First-principles data

## W6CoCu in Pm-3
LDA results
remark: doubtful: the average over energy may be far from the value at the Fermi level itself, and can even change the other way
density of states within about 0.2 eV of the Fermi level: 1.175 states/eV per atom

## CuPt in P4/mmm, at 3 GPa
PBE results
remark: doubtful
density of states within about 0.2 eV of the Fermi level: 0.884 states/eV per atom

## ordered Hg0.75Cd0.25 in P6_3/mmc, hexagonal
PBE results
density of states within about 0.2 eV of the Fermi level: 0.279 states/eV per atom

## InN4Zr3 in Pm-3m, cubic
PBE results
density of states within about 0.2 eV of the Fermi level: 0.305 states/eV per atom
shear modulus (Hill average): 105.3 GPa
Young's modulus (Hill average): 270.6 GPa
elastic constant C11: 403.4 GPa
elastic constant C12: 113.3 GPa
elastic constant C44: 84.74 GPa

## CrN2Pb2 in I4/mmm, tetragonal
r2SCAN+rVV10 results
density of states within about 0.2 eV of the Fermi level: 0.374 states/eV per atom
largest spin moment on one atom: 2.582 μB

## CNNb2 in R-3m, rhombohedral, -0.8% uniaxial strain along [0001]
PBEsol results
density of states within about 0.2 eV of the Fermi level: 0.314 states/eV per atom
mean Fermi velocity: 7.194 10⁵ m/s
energy relative to the unstrained cell: 0.913 meV/atom
uniaxial stress, positive in tension: -3.242 GPa

## MoFeB8 in C2/m, -2.25% uniaxial strain along [010]
PBE results
density of states within about 0.2 eV of the Fermi level: 0.127 states/eV per atom
energy relative to the unstrained cell: 5.988 meV/atom
uniaxial stress, positive in tension: -10.53 GPa

## Pt6SnZn in P4/mmm, tetragonal
WC results
density of states within about 0.2 eV of the Fermi level: 0.722 states/eV per atom

## IMn2P in P-6m2, hexagonal
PBE results
remark: not the ground state
density of states within about 0.2 eV of the Fermi level: 0.743 states/eV per atom
mean Fermi velocity: 2.824 10⁵ m/s
spin polarisation near the Fermi level: -4.22 %
largest spin moment on one atom: 3.605 μB

## NiAl in P4/nmm, on the lattice of NiCu
r2SCAN results
density of states within about 0.2 eV of the Fermi level: 0.487 states/eV per atom
mean Fermi velocity: 5.423 10⁵ m/s

## Ga3Ge2 in R-3m, rhombohedral, on the lattice of Sn3Ge2
optB88-vdW results
remark: doubtful: a control may not isolate what it is meant to, or may not be quite as described
density of states within about 0.2 eV of the Fermi level: 0.372 states/eV per atom

## AgNSn in P6_3mc, hexagonal
PBEsol results
density of states within about 0.2 eV of the Fermi level: 0.048 states/eV per atom

## Ti in P6/mmm, at 2 GPa
PBE results
remark: doubtful: the average over energy may be far from the value at the Fermi level itself, and can even change the other way
density of states within about 0.2 eV of the Fermi level: 0.966 states/eV per atom

## GaNiZn2 in P4/mmm, tetragonal, +1.5% biaxial strain in the (001) plane
PBEsol results
density of states within about 0.2 eV of the Fermi level: 0.378 states/eV per atom

## CuIn4 in C2/m
RPBE results
density of states within about 0.2 eV of the Fermi level: 0.440 states/eV per atom

## PtNiAuZn in F-43m
r2SCAN results
remark: doubtful
density of states within about 0.2 eV of the Fermi level: 0.566 states/eV per atom